Ba2 Co9 O14 in R-3, #148; r²SCAN+U shifted to the HSE06 gap; static refractive index n(0): 2.34; ε∞: 5.47; index of refraction n for 589 nm light: 2.48; long-wavelength refractive-index anisotropy: 0.007; birefringence (λ = 589 nm): 0.009; Abbe no.: 11
B4 Na3 O12 Y3 in P6_3mc, #186; r²SCAN shifted to the HSE06 gap; static refractive index n(0): 1.61; ε∞: 2.60; index of refraction n for 589 nm light: 1.63; long-wavelength refractive-index anisotropy: 0.015; birefringence (λ = 589 nm): 0.016; Abbe no.: 56
Al2 Ca1 Mg2 N4 in Cm, #8; r²SCAN shifted to the HSE06 gap; static refractive index n(0): 2.12; ε∞: 4.51; index of refraction n for 589 nm light: 2.19; long-wavelength refractive-index anisotropy: 0.055; birefringence (λ = 589 nm): 0.069; Abbe no.: 22
Cs2 O14 Te2 U3 in P-1, #2; r²SCAN shifted to the HSE06 gap + SOC; static refractive index n(0): 1.83; ε∞: 3.36; index of refraction n for 589 nm light: 1.87; long-wavelength refractive-index anisotropy: 0.088; birefringence (λ = 589 nm): 0.098; Abbe no.: 27
Ag2 Cu1 Fe1 O4 in P2/m, #10; r²SCAN+U shifted to the HSE06 gap; static refractive index n(0): 3.02; ε∞: 9.12; index of refraction n for 589 nm light: 3.36; long-wavelength refractive-index anisotropy: 0.247; birefringence (λ = 589 nm): 0.353; direct optical absorption onset E_onset at 1 μm⁻¹: 1.42 eV
Rb3MnCl5 in I4/mcm; r²SCAN+U+rVV10 shifted to the HSE06 gap; static refractive index n(0): 1.63; ε∞: 2.66; index of refraction n for 589 nm light: 1.65; long-wavelength refractive-index anisotropy: 0.006; birefringence (λ = 589 nm): 0.007; Abbe no.: 46
Li2PbTiO4 in Pmn21; r²SCAN shifted to the HSE06 gap; static refractive index n(0): 2.07; ε∞: 4.27; index of refraction n for 589 nm light: 2.13; long-wavelength refractive-index anisotropy: 0.030; birefringence (λ = 589 nm): 0.034; Abbe no.: 23
agmantinite (Ag2MnSnS4); r²SCAN shifted to the HSE06 gap; static refractive index n(0): 2.48; ε∞: 6.16; index of refraction n for 589 nm light: 2.74; long-wavelength refractive-index anisotropy: 0.075; birefringence (λ = 589 nm): 0.140; direct optical absorption onset E_onset at 1 μm⁻¹: 1.78 eV
Ac2 Cl2 Ge1 in P-3m1, #164; r²SCAN+rVV10 shifted to the HSE06 gap; static refractive index n(0): 3.00; ε∞: 9.00; index of refraction n for 589 nm light: 2.80; long-wavelength refractive-index anisotropy: 0.389; birefringence (λ = 589 nm): 0.590; direct optical absorption onset E_onset at 1 μm⁻¹: 1.12 eV
Ni1 O6 P2 in C2/c, #15; r²SCAN+U shifted to the HSE06 gap; static refractive index n(0): 1.65; ε∞: 2.71; index of refraction n for 589 nm light: 1.66; long-wavelength refractive-index anisotropy: 0.024; birefringence (λ = 589 nm): 0.025; Abbe no.: 73
F5 Ra1 Y1 in C2/c, #15; r²SCAN shifted to the HSE06 gap; static refractive index n(0): 1.55; ε∞: 2.41; index of refraction n for 589 nm light: 1.56; long-wavelength refractive-index anisotropy: 0.014; birefringence (λ = 589 nm): 0.015; Abbe no.: 98
I1 K2 N3 in P4/mbm, #127; r²SCAN shifted to the HSE06 gap + SOC; static refractive index n(0): 1.77; ε∞: 3.13; index of refraction n for 589 nm light: 1.81; long-wavelength refractive-index anisotropy: 0.209; birefringence (λ = 589 nm): 0.234; Abbe no.: 27
TiRuAl2 in F-43m; r²SCAN shifted to the HSE06 gap; static refractive index n(0): 4.99; ε∞: 24.9; index of refraction n for 589 nm light: 5.70; direct optical absorption onset E_onset at 1 μm⁻¹: 1.03 eV; calculated offset of the absorption onset above the band gap: 0.17 eV; direct optical absorption onset E_onset at 10 μm⁻¹: 1.50 eV
Ba2ScUO6 in Fm-3m; r²SCAN+U shifted to the HSE06 gap; static refractive index n(0): 2.02; ε∞: 4.10; index of refraction n for 589 nm light: 2.06; Abbe no.: 36; direct optical absorption onset E_onset at 1 μm⁻¹: 5.43 eV; calculated offset of the absorption onset above the band gap: 1.40 eV
Ho2 O11 Te4 in C2/c, #15; r²SCAN shifted to the HSE06 gap; static refractive index n(0): 2.09; ε∞: 4.35; index of refraction n for 589 nm light: 2.14; long-wavelength refractive-index anisotropy: 0.235; birefringence (λ = 589 nm): 0.262; Abbe no.: 27
C3H7O2N in P-1; r²SCAN+rVV10 shifted to the HSE06 gap; static refractive index n(0): 1.53; ε∞: 2.33; index of refraction n for 589 nm light: 1.54; long-wavelength refractive-index anisotropy: 0.140; birefringence (λ = 589 nm): 0.147; Abbe no.: 65
O2 Pd1 Rb3 in Pnnm, #58; r²SCAN+rVV10 shifted to the HSE06 gap; static refractive index n(0): 1.93; ε∞: 3.74; index of refraction n for 589 nm light: 1.82; long-wavelength refractive-index anisotropy: 0.091; birefringence (λ = 589 nm): 0.314; direct optical absorption onset E_onset at 1 μm⁻¹: 1.89 eV
C8H8Cl2CoN2S2 in C2/c, #15; r²SCAN+rVV10 shifted to the HSE06 gap; static refractive index n(0): 1.92; ε∞: 3.70; index of refraction n for 589 nm light: 2.01; long-wavelength refractive-index anisotropy: 0.458; birefringence (λ = 589 nm): 0.577; Abbe no.: 10
K1 Mn1 O8 S2 in C2/m, #12; r²SCAN+U shifted to the HSE06 gap; static refractive index n(0): 1.68; ε∞: 2.84; index of refraction n for 589 nm light: 1.73; long-wavelength refractive-index anisotropy: 0.160; birefringence (λ = 589 nm): 0.213; Abbe no.: 15
CrVI4 in P-1; r²SCAN+U+rVV10 shifted to the HSE06 gap; static refractive index n(0): 2.15; ε∞: 4.63; index of refraction n for 589 nm light: 2.28; long-wavelength refractive-index anisotropy: 0.131; birefringence (λ = 589 nm): 0.192; direct optical absorption onset E_onset at 1 μm⁻¹: 2.24 eV
Cs3 F8 K1 Rb4 in R-3m, #166; r²SCAN shifted to the HSE06 gap; static refractive index n(0): 1.47; ε∞: 2.16; index of refraction n for 589 nm light: 1.48; long-wavelength refractive-index anisotropy: 0.001; birefringence (λ = 589 nm): 0.001; Abbe no.: 83
spinel MnIn2O4; r²SCAN+U shifted to the HSE06 gap; static refractive index n(0): 1.97; ε∞: 3.87; index of refraction n for 589 nm light: 2.05; direct optical absorption onset E_onset at 1 μm⁻¹: 2.41 eV; calculated offset of the absorption onset above the band gap: 0.04 eV; direct optical absorption onset E_onset at 10 μm⁻¹: 4.49 eV
Al1 As6 Nb3 O24 in R3, #146; r²SCAN shifted to the HSE06 gap; static refractive index n(0): 1.81; ε∞: 3.27; index of refraction n for 589 nm light: 1.85; long-wavelength refractive-index anisotropy: 0.008; birefringence (λ = 589 nm): 0.009; Abbe no.: 29
Eu1 Na10 Sn12 in I-43m, #217; r²SCAN shifted to the HSE06 gap; static refractive index n(0): 3.63; ε∞: 13.2; index of refraction n for 589 nm light: 4.42; direct optical absorption onset E_onset at 1 μm⁻¹: 1.08 eV; calculated offset of the absorption onset above the band gap: 0.06 eV; direct optical absorption onset E_onset at 10 μm⁻¹: 1.68 eV
Ag1 Cr1 S2 in P6_3/mmc, #194; r²SCAN shifted to the HSE06 gap; static refractive index n(0): 2.80; ε∞: 7.83; index of refraction n for 589 nm light: 3.14; long-wavelength refractive-index anisotropy: 0.085; birefringence (λ = 589 nm): 0.050; direct optical absorption onset E_onset at 1 μm⁻¹: 2.52 eV
Rb3Ge2TaO8 in P-3m1; r²SCAN shifted to the HSE06 gap; static refractive index n(0): 1.76; ε∞: 3.08; index of refraction n for 589 nm light: 1.78; long-wavelength refractive-index anisotropy: 0.003; birefringence (λ = 589 nm): 0.004; Abbe no.: 41
Al1 K1 O8 S2 in C2/m, #12; r²SCAN shifted to the HSE06 gap; static refractive index n(0): 1.55; ε∞: 2.41; index of refraction n for 589 nm light: 1.56; long-wavelength refractive-index anisotropy: 0.020; birefringence (λ = 589 nm): 0.020; Abbe no.: 92; vs measured: Al1 K1 O8 S2 (P321): refractive index 1.545 (at 589 nm, only one index listed)
CH10Cl3MnNO2 in P21/c; r²SCAN+U+rVV10 shifted to the HSE06 gap; static refractive index n(0): 1.63; ε∞: 2.67; index of refraction n for 589 nm light: 1.65; long-wavelength refractive-index anisotropy: 0.056; birefringence (λ = 589 nm): 0.060; Abbe no.: 51
As2 Ca1 O6 in C2/c, #15; r²SCAN shifted to the HSE06 gap; static refractive index n(0): 1.81; ε∞: 3.28; index of refraction n for 589 nm light: 1.83; long-wavelength refractive-index anisotropy: 0.055; birefringence (λ = 589 nm): 0.057; Abbe no.: 51; vs measured: As2 Ca1 O6 (P-31m): refractive index 1.629 (at 589 nm, least principal value)
C10H6N2S2 in C2/c, #15; r²SCAN+rVV10 shifted to the HSE06 gap; static refractive index n(0): 1.98; ε∞: 3.93; index of refraction n for 589 nm light: 2.07; long-wavelength refractive-index anisotropy: 0.480; birefringence (λ = 589 nm): 0.550; direct optical absorption onset E_onset at 1 μm⁻¹: 3.19 eV
RbBiHgF6 in P312; r²SCAN shifted to the HSE06 gap; static refractive index n(0): 1.56; ε∞: 2.43; index of refraction n for 589 nm light: 1.58; long-wavelength refractive-index anisotropy: 0.064; birefringence (λ = 589 nm): 0.072; Abbe no.: 34
Cl1 Gd1 H1 I1 in P-3m1, #164; r²SCAN+rVV10 shifted to the HSE06 gap; static refractive index n(0): 2.10; ε∞: 4.43; index of refraction n for 589 nm light: 2.16; long-wavelength refractive-index anisotropy: 0.058; birefringence (λ = 589 nm): 0.067; Abbe no.: 26